First-principles data

DFT (PBEsol) gives a neutral missing Al atom (VAl) in a sheet of AlSCl (calculated in a cell of 36 atoms) (remark: doubtful) a net spin moment of the cell of 3 μB.
vdW-DF-C09 predicts that Cd substituting for Tl (site 2 of 2) in Tl2InBiBr6 in R3 (1 in 8) has a net spin moment of the cell of 1 μB and a largest spin moment on one atom of 0.487 μB.
optB88-vdW predicts that a neutral Mo-on-S antisite (MoS) (site 3 of 5) in trigonal Mo₃S₅Se in P3m1 (calculated in a cell of 36 atoms) has a net spin moment of the cell of 2 μB and a largest spin moment on one atom of 1.885 μB.
DFT (PBEsol) predicts that O substituting for F (site 1 of 3) in a sheet of In3SeF7 (1 in 21) has a net spin moment of the cell of 1 μB and a largest spin moment on one atom of 0.183 μB.
HSE06 hybrid DFT gives B substituting for C in Y2MnAuC in P4/mmm (1 in 6) a net spin moment of the cell of 0.001 μB and a largest spin moment on one atom of 3.524 μB.
r2SCAN meta-GGA gives a neutral Li-on-Zn antisite (LiZn) in tetragonal LiZn₂GaO₄ in I4̄2m (calculated in a cell of 32 atoms) (remark: doubtful: the moment doesn't fit the electron count, so bands are partly filled on this k-mesh) a net spin moment of the cell of 0.545 μB and a largest spin moment on one atom of 0.071 μB.
PBEsol+D3(BJ) gives a neutral P-on-Al antisite (PAl) (site 2 of 7) in monoclinic Al₇P₅As₂ in Cm (calculated in a cell of 42 atoms) a net spin moment of the cell of 0.000 μB and a largest spin moment on one atom of 0.000 μB.
DFT-LDA gives a neutral missing In atom (VIn) (site 2 of 2) in rhombohedral KYIn₂Cl₆ in R3 (calculated in a cell of 30 atoms) a net spin moment of the cell of 1 μB and a largest spin moment on one atom of 0.359 μB.
DFT (PBEsol) predicts that a neutral missing Lu atom (VLu) in cubic Rb₂LiLuCl₆ in Fm3̄m (calculated in a cell of 40 atoms) has a net spin moment of the cell of 1 μB and a largest spin moment on one atom of 0.202 μB.
optB88-vdW predicts that Nb substituting for Sc in ScRhZn4 in F-43m (1 in 4) has a net spin moment of the cell of 1.998 μB and a largest spin moment on one atom of 0.965 μB.
rVV10 gives Cl substituting for Se (site 4 of 4) in Se2F in P1 (6.25% Cl) (remark: doubtful: the moment doesn't fit the electron count, so bands are partly filled on this k-mesh) a net spin moment of the cell of 0.562 μB and a largest spin moment on one atom of 0.160 μB.
DFT-LDA gives Bi at the S position (BiS) (3-fold site) in a sheet of Sc₂S₃ (1/21 substitution) a net spin moment of the cell of 1 μB and a largest spin moment on one atom of 0.546 μB.
r2SCAN meta-GGA gives Fe at the Ge position (FeGe) in tetragonal ScGeNbO₆ in P4₂nm (doped with 12.5% iron) a net spin moment of the cell of 4 μB and a largest spin moment on one atom of 3.252 μB.
r²SCANh predicts that Sb at the S position (SbS) (site 7 of 8) in trigonal TiSn₃S₈ in P3m1 (1/24 substitution) (remark: doubtful: a missing or small moment may come from starting with too little spin, or none) has a net spin moment of the cell of 0.000 μB and a largest spin moment on one atom of 0.000 μB.
MS1 predicts that Ag at the Fe position (AgFe) in L12 Fe₃Pt (1/24 substitution) (remark: doubtful) has a net spin moment of the cell of 69.25 μB.
r²SCAN+rVV10 predicts that Nb at the Sb position (NbSb) (6-fold site) in rhombohedral Sb₄Te₃ in R3̄m (1/28 substitution) (remark: doubtful: the moment doesn't fit the electron count, so bands are partly filled on this k-mesh) has a net spin moment of the cell of 2.494 μB and a largest spin moment on one atom of 1.713 μB.
r2SCAN meta-GGA predicts that a neutral missing O atom (VO) (2-fold site) in orthorhombic ScNiAlO₄ in Imma (calculated in a cell of 28 atoms) (remark: not the ground state) has a net spin moment of the cell of 8 μB and a largest spin moment on one atom of 1.667 μB.
r²SCAN+rVV10 predicts that Te substituting for I in a sheet of Ca2MnI6 (1 in 24) has a net spin moment of the cell of 19 μB and a largest spin moment on one atom of 4.662 μB.
r²SCAN+D3(BJ) predicts that Ga at the Se position (GaSe) (site 2 of 2) in orthorhombic SeO₂ in Pmc2₁ (1/8 substitution) (remark: doubtful: the cell isn't fully relaxed) has a net spin moment of the cell of 1 μB and a largest spin moment on one atom of 0.759 μB.
DFT (PBEsol) gives Ni substituting for Ga (6-fold site) in β-Ga2O3 in C2/m (8.33% Ni) a net spin moment of the cell of 1 μB and a largest spin moment on one atom of 0.731 μB.
DFT-LDA predicts that Bi at the Sb position (BiSb) in rhombohedral La₃Mn₂Sb₃O₁₄ in R3̄m (1/6 substitution) has a net spin moment of the cell of 18 μB and a largest spin moment on one atom of 4.761 μB.
r2SCAN meta-GGA predicts that Sc at the Ba position (ScBa) (6-fold site) in rhombohedral Ba₃P₂O₈ in R3̄m (doped with 8.33% scandium) has a net spin moment of the cell of 1 μB.
DFT (PBEsol) gives P substituting for O in LiH2OCl in Pmma (1 in 8) a net spin moment of the cell of 1 μB and a largest spin moment on one atom of 0.124 μB.
optB88-vdW+SOC gives Ge at the Te position (GeTe) in wurtzite MgTe (1/18 substitution) a net spin moment of the cell of 1.977 μB, a largest spin moment on one atom of 0.515 μB and a largest orbital moment on one atom, in size of 0.026 μB.
r2SCAN meta-GGA gives a neutral missing F atom (VF) (3-fold site) in β-BiF₃ (calculated in a cell of 32 atoms) a net spin moment of the cell of 1 μB and a largest spin moment on one atom of 0.164 μB.
r2SCAN meta-GGA predicts that C at the N position (CN) in tetragonal ZnTiN₂ in I4̄2d (1/16 substitution) has a net spin moment of the cell of 1 μB and a largest spin moment on one atom of 0.388 μB.
r2SCAN meta-GGA predicts that a neutral Li-on-Nb antisite (LiNb) in ferroelectric LiNbO₃ in R3c (calculated in a cell of 40 atoms) has a net spin moment of the cell of 4 μB and a largest spin moment on one atom of 0.855 μB.
PBEsol+SOC predicts that P substituting for O (next to 1 W) in WO3 in P63/mcm (1 in 18) has a net spin moment of the cell of 0.919 μB, a largest spin moment on one atom of 0.288 μB and a largest orbital moment on one atom, in size of 0.002 μB.
DFT (PBEsol) gives a neutral O vacancy in Eu3B2O6 in R-3c (44-atom cell) a net spin moment of the cell of 84 μB and a largest spin moment on one atom of 6.735 μB.
DFT (PBEsol) gives W at the Mn position (WMn) in a sheet of MgMn₂O₈ (1/6 substitution) a net spin moment of the cell of 1 μB.
PBEsol+SOC predicts that Mn at the Si position (MnSi) (site 2 of 3) in orthorhombic BaSi₂ (1/16 substitution) has a net spin moment of the cell of 4.993 μB, a largest spin moment on one atom of 3.631 μB and a largest orbital moment on one atom, in size of 0.012 μB.
r2SCAN meta-GGA gives Br at the S position (BrS) in orthorhombic Cs₂CdS₂ in Ibam (1/12 substitution) a net spin moment of the cell of 1 μB and a largest spin moment on one atom of 0.189 μB.